DFT results

Ir4Rh3Fe (space group C2/m, No. 12) | r²SCAN | average volume of iron atoms by Bader partitioning 9.7 Å³ | average volume of rhodium atoms by Bader partitioning 13.5 Å³ | average volume of iridium atoms by Bader partitioning 15.2 Å³
Ti3Nb4Mo2 (space group C2/m) | r²SCAN | plasma energy ħω_p 4.27 eV | RMS Fermi velocity 3.29 ×10⁵ m/s | interconnect figure of merit ρλ 9.48 ×10⁻¹⁶ Ω m² | ω_p,min 3.17 eV | maximum plasma frequency 5.44 eV | electrical resistivity times electron mean free path (ρ·λ) for transport along the best axis 5.82 ×10⁻¹⁶ Ω m²